Task: estimate the r2SCAN+U and HSE06 result for ZnNi2WO6 (space group R3) (remark: signs depend on the cell's orientation).
Answer: piezoelectric stress constant (e11) 0.38 C/m², piezoelectric stress constant (e14) -0.52 C/m², piezoelectric stress constant (e15) -1.22 C/m², piezoelectric stress constant (e22) -0.39 C/m², piezoelectric stress constant (e31) -2.90 C/m² and piezoelectric stress constant (e33) -3.02 C/m²

Task: estimate the r²SCAN result for 3R-calcium disilicide.
Answer: ħΩ_p 2.1 eV, rms Fermi velocity √⟨v_F²⟩ 0.37 ×10⁶ m/s, total density of states at E_F (spin up + spin down) 0.27 per eV per atom, electron-phonon interaction constant λ_el-ph 0.14, electron-phonon coupling parameter for transport 0.21 and phonon energy at 50% of the integrated transport EPC strength λ_tr 28 meV

Q: What does HSE06 with spin–orbit coupling give for holes in perovskite CaZrS3 (space group Pnma)?
A: The thermoelectric power at 900 K and a carrier density of 1e+18 cm⁻³ is 648 μV K⁻¹, the thermoelectric power at 900 K and a carrier density of 1e+19 cm⁻³ is 451 μV K⁻¹, the thermoelectric power at 900 K and a carrier density of 1e+20 cm⁻³ is 268 μV K⁻¹ and the thermoelectric power at 900 K and a carrier density of 1e+21 cm⁻³ is 132 μV K⁻¹.

Task: estimate the r2SCAN+U result for Cd2Mn3O8 (space group C2/m).
Answer: convex hull distance ΔE_hull 0.0 meV/atom and crystallographic density D_x 5.86 g/cm^3

Task: estimate the r2SCAN+rVV10 result for FeOCl-type zirconium nitride iodide.
Answer: convex hull distance ΔE_hull 0.0 meV/atom, atomisation energy per atom 5.74 eV/atom, crystallographic density D_x 5.30 g/cm^3 and formation enthalpy with spin-orbit coupling -1.659 eV/atom
When it is measured, the density is 5.31 g/cm³ (FeOCl type, X-ray density, X-ray powder diffraction).

Task: estimate the r²SCAN result for In2GeS4 (space group Pnma).
Answer: rms vibrational amplitude of indium along a single axis at T = 298 K 0.114 angstrom, rms vibrational amplitude of germanium along a single axis at T = 298 K 0.121 angstrom and rms vibrational amplitude of sulfur along a single axis at T = 298 K 0.109 angstrom

Q: What does r²SCAN give for TbAgSe2 (space group I41md)?
A: The Δa/a_0 in percent at a ΔV/V_0 of 1% is 0.14 and the % change in c per 1% change in cell volume is 0.72.

Task: estimate the r2SCAN with spin–orbit coupling result for hole transport in Sr3CaO4 (space group Pm-3m).
Answer: peak relaxation-time-normalized power factor at room temperature 39 ×10¹⁰ W/(m K² s), peak relaxation-time-normalized power factor at 600 K 96 ×10¹⁰ W/(m K² s) and peak relaxation-time-normalized power factor at 900 K 130 ×10¹⁰ W/(m K² s)